Computed values

InGa<sub>2</sub>Al<sub>2</sub>P<sub>5</sub> (Imm2) / r2SCAN / formation energy -0.57 eV per atom
In<sub>4</sub>GeSb<sub>2</sub>Se (I-42m) / MS1 / formation energy -0.16 eV per atom
Lu4Al3N7 (R3m) / PET-OMat-S (machine-learned potential) / formation energy -1.49 eV per atom
Tl<sub>2</sub>Ga<sub>2</sub>AlN<sub>5</sub> (R3m) / PET-OMAD-S (machine-learned potential) / formation energy -0.09 eV per atom
Y<sub>2</sub>ZnGeO<sub>6</sub> (R3) / PBEsol / formation energy -2.62 eV per atom
Ga<sub>7</sub>P<sub>2</sub>As<sub>2</sub>Sb<sub>3</sub> (R3m) / PBEsol+D3 / formation energy -0.20 eV per atom
AlB<sub>4</sub>N<sub>5</sub> (I-4m2) / LAK (remark: doubtful: it includes the strain energy of another functional's geometry) / formation energy -1.14 eV per atom
ZrVAl<sub>2</sub> (I4/mmm) / OFR2 (remark: doubtful: it includes the strain energy of another functional's geometry) / formation energy -0.30 eV per atom
epsilon-Cu<sub>3</sub>Sn (Pmmn) / PBEsol / formation energy -0.02 eV per atom [experiment: formation enthalpy -32.8 kJ/mol (orthorhombic Cu3Ti type)]
In<sub>5</sub>PAs<sub>2</sub>Sb<sub>2</sub> (Imm2) / SOGGA / formation energy -0.08 eV per atom
Rh<sub>2</sub>Sb (Fm-3m) / LAK / formation energy -0.42 eV per atom
AlPO<sub>3</sub>Se (P1) / r²SCAN+rVV10 / formation energy -2.19 eV per atom
Ba2Ge (Fm-3m) / HSE06 / formation energy -0.54 eV per atom
LaZrNi2Ge2 (P-3m1) / optPBE-vdW / formation energy -0.77 eV per atom
CaMo<sub>2</sub>O<sub>4</sub> (Cmcm) / HSE06 / formation energy -1.90 eV per atom
HfMoPt<sub>4</sub> (Pmmm) / PBEsol / formation energy -0.68 eV per atom
NaLi<sub>5</sub>Br<sub>2</sub>I<sub>4</sub> (Cmmm) / PBEsol / formation energy -1.46 eV per atom
Mo<sub>2</sub>TaSi<sub>3</sub> (Amm2) / MS1 / formation energy -0.06 eV per atom
Pb<sub>2</sub>Te<sub>5</sub> (C2/m) / WC (remark: doubtful: it includes the strain energy of another functional's geometry) / formation energy -0.05 eV per atom
NbZrS<sub>2</sub>Te<sub>2</sub> (Cm) / r²SCAN+D3(BJ) / formation energy -1.14 eV per atom
Ti<sub>3</sub>S<sub>2</sub>Te<sub>4</sub> (P3m1) / rVV10 / formation energy -0.92 eV per atom
Ca<sub>6</sub>Al<sub>2</sub>O (C2/m) / PBEsol / formation energy -0.75 eV per atom
Ba<sub>2</sub>ScO<sub>4</sub> (I4/mmm) / SevenNet-0 (machine-learned potential) / formation energy -2.79 eV per atom
LaHf<sub>2</sub>Cu<sub>3</sub>In<sub>6</sub> (C2/m) / PBEsol / formation energy -0.13 eV per atom
Pt<sub>2</sub>Te (P6<sub>3</sub>/mmc) / r²SCAN+rVV10 / formation energy -0.18 eV per atom
SnPbGe<sub>2</sub>Si<sub>8</sub> (P1) / r2SCAN / formation energy 0.11 eV per atom
Ti<sub>2</sub>WIn (P4/mmm) / r2SCAN / formation energy -0.23 eV per atom
TiWAl (P6<sub>3</sub>/mmc) / MS2 / formation energy -0.18 eV per atom
Ag4SnSb (C2/m) / OFR2 / formation energy 0.06 eV per atom
W<sub>3</sub>VC<sub>4</sub> (P-6m2) / mBEEF (remark: doubtful: it includes the strain energy of another functional's geometry) / formation energy -0.10 eV per atom
Pb<sub>3</sub>CdSn<sub>2</sub>S<sub>6</sub> (Amm2) / MACE-MPA-0 (machine-learned potential) / formation energy -0.48 eV per atom
Ba<sub>6</sub>Sr<sub>2</sub>MgCa<sub>3</sub> (Imm2) / LDA (remark: doubtful: it includes the strain energy of another functional's geometry) / formation energy 0.03 eV per atom